Computed values

beta-Si3N4 [P63/m, hexagonal], P-for-Si substitution / HSE06 (remark: the host's gap may be too narrow; this method missed its lab check) / (+/−) defect level above the top of the valence band: 4.02 eV / (+/−) defect level below the bottom of the conduction band: 1.75 eV / (−/3−) defect level above the top of the valence band: 4.98 eV / (−/3−) defect level below the bottom of the conduction band: 0.79 eV
capture of a free electron by vapor-phase B(CF3)3 with dissociation to B(CF3)2⁻ + CF3 / PBE0-D3(BJ)//ωB97X-D3(BJ) (remark: not checked against measurements; a ground state's spin is unsure) / thermochemical onset at 0 K: 1.92 eV